Task: estimate the r²SCAN+rVV10 result for Sr4BiNTe (I4mm) (at 600 K).
Answer: cubic anharmonic force as a percentage of the harmonic force at classical thermal displacements 24, four-phonon percentage of the total scattering rate of heat-carrying phonons 21 and percentage of lattice thermal conductivity from wave-like tunnelling 15